{"compound": "Pd5Ge", "space_group": "C2/m", "system": "(110) face, 13.3 Å thick", "method": "r2SCAN+SOC", "work function [eV]": 5.0}
{"compound": "HfTiCu", "space_group": "P4/nmm", "system": "(110) face, 10.8 Å thick", "method": "PBEsol", "work function [eV]": 4.0}